DFT results

| Formula | Symmetry | Case | Method | Remark | Surface energy per unit area [J/m^2] |
|---|---|---|---|---|---|
| monoclinic Rh₂Ga₅(001) | C2/c | 3.6 Å thick film | PBEsol | - | 1.3 |
| cubic KSrRhH₆(110) | F4̄3m | 8.1 Å thick film | LDA | doubtful: it includes the strain energy of another functional's geometry | 0.5 |
| tetragonal Sr₃Ti₂O₆(101) | I4/mmm | 7.6 Å thick film | AM05 | doubtful: it includes the strain energy of another functional's geometry | 1.0 |
| WCoNi2 | I4/mmm | (100) surface, 7.0 Å film | HSE06 | doubtful: it includes the strain energy of another functional's geometry | 3.0 |
| monoclinic MnFeSi₂(100) | P2₁ | 8.9 Å thick film | PBEsol | - | 2.5 |
| Ga3Al2N2Sb3 | Cm | (010) surface, 7.7 Å film | PBEsol | - | 0.2 |
| TiNb2As | I-4 | (110) surface, 14.4 Å film | optPBE-vdW | doubtful: it includes the strain energy of another functional's geometry | 1.7 |
| orthorhombic ZrAg₄(001) | Immm | 14.5 Å thick film | vdW-DF-cx | doubtful: it includes the strain energy of another functional's geometry | 1.3 |
| PdSbF6 | Fm-3m | (001) surface, 8.3 Å film | WC | doubtful: this method may have relaxed the cell to another structure than the given one | 0.3 |
| monoclinic MgCu₂SiSSe₃(010) | Cm | 7.9 Å thick film | PBEsol+D3 | doubtful: it includes the strain energy of another functional's geometry | 0.9 |
| SrSeO4 | I41/a | (001) surface, 12.1 Å film | optB86b-vdW | doubtful: it includes the strain energy of another functional's geometry | 0.6 |
| RaGaAs | P3m1 | (11-20) surface, 8.7 Å film | HSE06 | - | 0.4 |